Calculated properties

the gas-phase dissociative ionization e⁻ + AlH(NMe2)2 → AlH(NMe2) + NMe2⁺ + 2 e⁻
functional: PBE0-D3(BJ)//ωB97X-D3(BJ)
remark: not checked against measurements; a ground state's spin is unsure; the ion is taken intact, though it has a lower isomer
thermochemical threshold energy at 0 K: 12.37 eV

the second intermediate in the aqueous cleavage of the Si-O bond of SiF-O at a corner of the cage Si4O6, whose other corners bear H (a cluster model of SiO2) by water, 3 further explicit waters, in pure water, associative path; at this point: adduct
functional: B3LYP-D4/C-PCM
Si-O distance (bond to the leaving group): 1.785 Å

isolated neutral Te–Os diatomic system, lowest electronic state found, unrestricted calculation
functional: scalar-relativistic r2SCAN
expectation value of S² (0.9 Å apart): 2.01
expectation value of S² (1 Å apart): 2.01
expectation value of S² (1.1 Å apart): 2.01
expectation value of S² (1.2 Å apart): 2.02
expectation value of S² (1.3 Å apart): 2.01
expectation value of S² (1.4 Å apart): 0.00

the reaction Ti(C2H5)I3* + H* → TiI3* + C2H6* on Al-terminated γ-TiAl(110)
functional: RPBE//rev-vdW-DF2
remark: this method puts whole depositions too far uphill
reaction energy (each species adsorbed separately): -0.58 eV

clean monoclinic HfO₂(-111) surface, surface Hf atom (bonded to 6 O, and to F of the adsorbate; 1.3 Å below the adsorbate-free surface's top heavy atom) beside reacted HF (split into F (on Hf) and H (on O)), adsorbate coverage of 0.76 per nm²
functional: r2SCAN ΔSCF on r2SCAN+rVV10 geometries
remark: its lab check passed, but had no case like this; its calibration, in a metal, may not carry over; other products may be lower; less sure for a transition metal in a compound
core-level Hf 4f7/2 binding energy (from the vacuum level of the adsorbate-free surface, calibrated to one measured line): 21.53 eV

the aqueous cleavage of the Si-C bond of Si(OH)2F-CH3 (a cluster model of a low-k organosilicate) by acid hydrolysis with H3O⁺, 3 further explicit waters, etchant at 1 mol/L, associative path
functional: ωB97M-V/SMD//B3LYP-D4
remark: this method missed its lab check; probably too high, as the hydronium must stay beside the bond
electronic energy of the reactant complex relative to the separated reactants: -35.2 kJ/mol
electronic energy of the first transition state relative to the separated reactants (Si-O forms): -3.9 kJ/mol
electronic energy of the intermediate relative to the separated reactants (adduct): -4.5 kJ/mol
electronic energy of the second transition state relative to the separated reactants (Si-C breaks and 2 H transfers): 126.9 kJ/mol
electronic energy of the product complex relative to the separated reactants: -98.4 kJ/mol

breaking of the Ga-P bond in a cluster model of GaP, Ga(OH)₂(H₂O)-PH₂, on reaction with HF in the aqueous phase, 2 additional explicit water molecules, 1 M etchant, pathway in which the metal first binds the incoming group
functional: PBE0-D3(BJ)/SMD//B3LYP-D4
remark: this method missed its lab check; the metal has fewer neighbors than in many solids, so may react far more easily than its film; the metal may hold too few waters; ωB97M-V's barriers on metals are below measured ones
Gibbs energy barrier at 25 °C (largest rise from the reactants or any minimum reached first): 57.0 kJ/mol
log10 of the Eyring rate per bond in s⁻¹ (25 °C, 1 mol/L of etchant): 2.8

the reaction NiO* → Ni* + O* on Ni(111)
functional: harmonic transition-state theory on optB88-vdW//rev-vdW-DF2
remark: the same calculation in rev-vdW-DF2 missed its lab check on barriers; the saddle has no imaginary mode on a rigid slab
log10 of the forward rate constant in s⁻¹ (200 °C): 11.4
log10 of the forward rate constant in s⁻¹ (300 °C): 11.6
log10 of the forward rate constant in s⁻¹ (400 °C): 11.7
log10 of the backward rate constant in s⁻¹ (300 °C, per site at unit coverages): 10.5

CuAuSn [I4/mmm]
functional: r2SCAN + Boltzmann transport
remark: this method missed its lab check
phonon-limited resistivity at 295 K (along a): 9.21 μΩ cm
phonon-limited resistivity at 295 K (along c): 15.3 μΩ cm
phonon-limited resistivity at 295 K (averaged over directions): 10.6 μΩ cm

Al₂Nb₃C [P4₁32], r²SCAN geometry
functional: r2SCAN with spin–orbit coupling
ballistic conductance per area (across the (001) plane): 0.216 ×10¹⁵ S/m²
ballistic conductance per area (across the (110) plane): 0.206 ×10¹⁵ S/m²
ballistic conductance per area (across the (111) plane): 0.206 ×10¹⁵ S/m²

IGZO (InGaZnO₄) [P2/m], Zn-on-In antisite defect, Ga and Zn ordered in rows, charge 0, spin 1/2, on the In site with 6 O at a mean 2.19 Å, about C2h symmetry
functional: r2SCAN on HSE06 geometries
net spin on all the Ga atoms: -0.01 electrons
net spin on all the In atoms: -0.01 electrons
net spin on all the O atoms: 0.85 electrons
net spin on all the Zn atoms: 0.17 electrons

(Sr, Hf)-codoped w-GaN with Sr on 25% and Hf on 25% of cation sites, relaxed lattice parameters and positions (zero stress), one Ga₂₄Sr₁₂Hf₁₂N₄₈ SQS, no configurational averaging
functional: LDA
remark: not checked against measurements
static permittivity perpendicular to c (at fixed strain): 12.93
static permittivity along c (at fixed strain): 16.18

reaction Ir(EtCp)(chd)* + O* → Ir(cyclo[CH2CHCHCHCHCH])(EtCp)* + OH* on Ir(111), chd: 1,3-cyclohexadiene
functional: harmonic transition-state theory on r2SCAN+rVV10//rev-vdW-DF2
remark: the same calculation in rev-vdW-DF2 missed its lab check on barriers
log10 of the forward rate constant in s⁻¹ (200 °C, per site at unit coverages): -1.4
log10 of the forward rate constant in s⁻¹ (300 °C, per site at unit coverages): 1.4
log10 of the forward rate constant in s⁻¹ (400 °C, per site at unit coverages): 3.3
log10 of the backward rate constant in s⁻¹ (300 °C, per site at unit coverages): -21.1

polar orthorhombic (Pca21) ZrO2 with La on 6.25% of the cation sites and compensating vacancies on 1.56% of the O sites, (111) film at +1% biaxial strain, one quasi-random Zr30La2O63 cell
functional: PBEsol
remark: not checked against measurements
lattice constant a: 5.303 Å
lattice constant b: 5.097 Å
lattice constant c: 5.135 Å

periclase (magnesium oxide), interstitial Mn atom
functional: r2SCAN with HSE06 band edges
remark: a lower state may be missing; a further charge may be stable
lowest stable charge: 0.00 e

ruthenium (Ru) [P6₃/mmc], freestanding 0.7-nm-thick (10-10)-oriented thin film, ordered chlorine adlayer of 8.7 atoms per nm² on top of a slab of 6 atomic layers, each face cut at a plane of ruthenium 0.78 Å above the next plane
functional: r2SCAN
remark: this method missed its lab check on elements' work functions; magnetic here, unlike the bulk, perhaps spuriously
work function (mean of the top and bottom faces): 5.02 eV

pristine Cu(111), O atom (bonded to H and C) of intact adsorbed tBuCOOH, adsorbate coverage of 1.14 per nm²
functional: r2SCAN+rVV10
bond length O-H: 0.99 Å
bond length O-C: 1.32 Å
height above the adsorbate-free surface's top heavy atom: 3.0 Å

interstitial O near the Si(110)/SiO₂ interface, 0.3 Å into the Si from interface 1, bonded to 3 Si at charge +2, bonded to 2 Si at charge 0, Fermi level at the VBM of Si, against O2 molecules
functional: HSE06
remark: one site in one model; its depth differs with its charge; not checked against measurements
formation energy (charge +2): -2.60 eV
formation energy (charge +1): -2.45 eV

TaC/AlN/TaC stack in short circuit ((0001)-oriented wurtzite film, Ta-terminated (111) electrodes), 8 cation planes thick, rock-salt TaC strained to fit the film, abrupt single-domain model, at the interface that the polarization points toward
functional: r2SCAN+rVV10
remark: not checked against measurements
areal density of contacts from the film's Al to the electrode's Ta: 36.0 per nm²
shortest length of contacts from the film's Al to the electrode's Ta: 2.97 Å
mean length of contacts from the film's Al to the electrode's Ta: 2.98 Å

(2×1)-reconstructed Si(100) surface with one Si–NH₂ and one Si–H per dimer, all Si–NH₂ on the same side of the row, O atom (in C2H4O2; bonded to H and C) of reacted acetic acid (inserted into a surface Si-Si bond), adsorbate coverage of 0.85 per nm²
functional: r2SCAN ΔSCF on r2SCAN+rVV10 geometries
remark: not checked against measurements; other products may be lower
core-level O 1s binding-energy shift (relative to O bonded to H and C in gaseous AcOH): -3.26 eV
initial-state part of the O 1s shift (relative to O bonded to H and C in gaseous AcOH): -0.96 eV
final-state (screening) part of the O 1s shift (relative to O bonded to H and C in gaseous AcOH): -2.30 eV

one K atom on free-standing monolayer 1H-MoSe2 with one Se vacancy in the upper face
functional: HSE06+rVV10 on r2SCAN+rVV10 geometries
remark: the same calculation in r2SCAN+rVV10 missed its lab check
binding energy (at its deepest site, against the free atom, positive if bound): 2.89 eV
energy relative to the free atom (at the transition state for passing through): 4.62 eV
energy relative to an adatom on the pristine sheet (at its deepest site): -1.31 eV
energy relative to an adatom on the pristine sheet (at the transition state for passing through): 6.20 eV

hydroxylated α-cristobalite SiO₂(101) with 4.9 single silanols per nm², etch step (*O)2(*S)SiF + HF(g) + HF(g) → (*O)(*S)SiF2 + *OH + HF(g) (HF breaking the Si-O back bond, with a second HF as the proton's relay; S in place of one of the site's O neighbours), lateral cell area of 1.63 nm²
functional: RPBE//r2SCAN+rVV10
remark: not checked against measurements
co-adsorption energy of both molecules before reaction (negative if bound): -0.67 eV
reaction energy (from the separated reactants to the separated products): 0.46 eV
reaction energy (from the separated reactants to the separated products, at the best site found): -0.03 eV
reaction energy (from the separated reactants to the adsorbed products, before desorption): 0.13 eV

amorphous ternary oxide containing indium and gallium in a mole ratio of 1 to 2, Ga atom (bonded to 4 O; 2.41 Å from the defect) at an O vacancy holding two H (charge +2; as one H on metal and a hydroxyl; the missing O was bonded to 4 Ga; nearest metals Ga at 1.8 Å, Ga at 2.0 Å, Ga at 2.2 Å, Ga at 2.2 Å and Ga at 3.3 Å)
functional: LAK on r2SCAN geometries
remark: such values missed their lab check; a learned potential made the glass
quadrupole coupling C_Q of ⁷¹Ga: 29.2 MHz

gas-phase dissociation ZrCl(NMe2)2 → Zr(NMe2)2 + Cl
functional: PBE0-D3(BJ)//ωB97X-D3(BJ)
remark: not checked against measurements; a ground state's spin is unsure
bond dissociation energy at 0 K: 5.45 eV